Computed values

Crystal & Space group & Theory & Spectral width of the indefinite-permittivity range [eV] \\
\hline
orthorhombic Pd3Bi & Pmma & DFT (r2SCAN) & 0.00 \\
orthorhombic TiW & Amm2 & DFT (r2SCAN) & 0.00 \\
monoclinic Pd3Pt4Zn & C2/m & DFT (r2SCAN) & 0.00 \\
orthorhombic Y3Mg2Ir2PtZn & Amm2 & DFT (r2SCAN) & 0.00 \\
tetragonal YbNi2Si2 & I4/mmm & DFT (r2SCAN) & 0.00 \\
zeta-Cu10Sn3 & P6_3/m & DFT (r2SCAN) & 0.00 \\
Ag4Al5 & P-1 & DFT (r2SCAN) & 0.00 \\
monoclinic Pt5Se4 & P2_1/c & DFT (r2SCAN) & 0.00 \\
tetragonal Cu7Ag & I4/mmm & DFT (r2SCAN) & 0.00 \\
rhombohedral BaAlF6 & R-3m & DFT (r2SCAN) & 0.18 \\
Y3Mg3Ir2Pd & P-62m & DFT (r2SCAN) & 0.00 \\